According to HSE06, the Si_Zr-Vac_O associate in monoclinic ZrO2 (charge -1, spin 1/2, on the O site with 3 Zr at a mean 2.09 Å, about C1 symmetry, nucleus: O with 1 Si at 1.69 Å and 2 Zr at 2.10 to 2.22 Å, 1.69 Å from the atom with the most spin) has a smallest-magnitude principal value of the ¹⁷O hyperfine tensor of -20.4 MHz, a ¹⁷O A-tensor eigenvalue of intermediate magnitude of -21.9 MHz, a ¹⁷O HFC principal value Aii (greatest in magnitude) of -39.5 MHz and a core spin-polarisation contribution to A_iso(¹⁷O) of 3.80 MHz.
At the HSE06 level, the Ca_Hf-N_O associate in monoclinic HfO2 (P21/c) (charge 0, spin 1/2, on the O site with 3 Hf at a mean 2.08 Å, about C1 symmetry, nucleus: O with 3 Hf at 2.02 to 2.12 Å, 2.61 Å from the atom with the most spin) shows a smallest-magnitude principal value of the ¹⁷O hyperfine tensor of -1.56 MHz, a ¹⁷O A-tensor eigenvalue of intermediate magnitude of -1.80 MHz, a ¹⁷O HFC principal value Aii (greatest in magnitude) of -9.78 MHz and a core spin-polarisation contribution to A_iso(¹⁷O) of 1.83 MHz.
At the HSE06 level, the Ga_Al-Cu_i associate in sapphire (Al2O3) (charge +2, spin 1/2, about C1 symmetry, nucleus: O with 1 Cu at 1.90 Å, 3 Al at 1.90 to 2.09 Å and 1 Ga at 2.17 Å, 1.9 Å from the atom with the most spin) shows a smallest-magnitude principal value of the ¹⁷O hyperfine tensor of -21.2 MHz, a ¹⁷O A-tensor eigenvalue of intermediate magnitude of -21.3 MHz, a ¹⁷O HFC principal value Aii (greatest in magnitude) of -72.8 MHz and a core spin-polarisation contribution to A_iso(¹⁷O) of 13.3 MHz.
According to HSE06, Pb_Ga in beta-Ga2O3 (C2/m) (charge 0, spin 1/2, on the Ga site with 6 O at a mean 2.00 Å, about Cs symmetry, nucleus: O with 3 Ga at 1.87 to 2.07 Å and 1 Pb at 2.28 Å, 2.28 Å from the atom with the most spin) (remark: this charge is never the stable one) has a smallest-magnitude principal value of the ¹⁷O hyperfine tensor of -42.5 MHz, a ¹⁷O A-tensor eigenvalue of intermediate magnitude of -42.5 MHz, a ¹⁷O HFC principal value Aii (greatest in magnitude) of -85.2 MHz and a core spin-polarisation contribution to A_iso(¹⁷O) of 11.4 MHz.
At the HSE06 level, Fe on Hf's site in HfZrO4 (Pc) (polar orthorhombic phase, Hf and Zr in alternate (001) planes, charge +1, spin 5/2, about C1 symmetry, nucleus: O with 2 Hf at 2.02 to 2.21 Å and 1 Zr at 2.16 Å, 4.0 Å from the atom with the most spin) (remark: a lower, rearranged state exists) shows a smallest-magnitude principal value of the ¹⁷O hyperfine tensor of -0.19 MHz, a ¹⁷O A-tensor eigenvalue of intermediate magnitude of -0.28 MHz, a ¹⁷O HFC principal value Aii (greatest in magnitude) of -8.13 MHz and a core spin-polarisation contribution to A_iso(¹⁷O) of 2.12 MHz.
At the HSE06 level, the Vac_Ge-H_i associate in α-quartz GeO2 (P3121) (charge 0, spin 1/2, about C1 symmetry, nucleus: O with 1 O at 1.45 Å and 1 Ge at 1.81 Å, part of the defect, 2.93 Å from the atom with the most spin) shows a smallest-magnitude principal value of the ¹⁷O hyperfine tensor of 0.17 MHz, a ¹⁷O A-tensor eigenvalue of intermediate magnitude of 0.33 MHz, a ¹⁷O HFC principal value Aii (greatest in magnitude) of -1.38 MHz and a core spin-polarisation contribution to A_iso(¹⁷O) of 0.04 MHz.